Simulation summary

[PBEsol] CuPt2Co5 (#156): density of states within about 0.2 eV of the Fermi energy = 0.880 states/eV per atom, spin polarisation near the Fermi level = -61.06 %, highest spin magnetic moment among all atomic sites = 1.849 μ_B
[PBE+D3(BJ)] Zr2S3Te (#156): density of states within about 0.2 eV of the Fermi energy = 0.499 states/eV per atom
[LDA] cubic perovskite NbSrO3 (#221), -1.5% uniaxial strain along [110], other dimensions held (remark: doubtful): density of states within about 0.2 eV of the Fermi energy = 0.222 states/eV per atom
[AM05] WC (Cmcm): density of states within about 0.2 eV of the Fermi energy = 0.423 states/eV per atom, Fermi velocity averaged over the Fermi surface = 7.145 10⁵ m/s
[LDA (VWN)] Pd6GeBi (R-3m): density of states within about 0.2 eV of the Fermi energy = 0.590 states/eV per atom
[PBEsol] SnRuSr2O6 (#123): density of states within about 0.2 eV of the Fermi energy = 0.385 states/eV per atom, spin polarisation near the Fermi level = 14.64 %
[LDA] MoReW2O8, freestanding sheet, -0.75% biaxial strain in its plane: density of states within about 0.2 eV of the Fermi energy = 0.391 states/eV per atom
[MS2] VTaTi2Si4 (#47), +1.5% uniaxial strain along [010]: density of states within about 0.2 eV of the Fermi energy = 0.486 states/eV per atom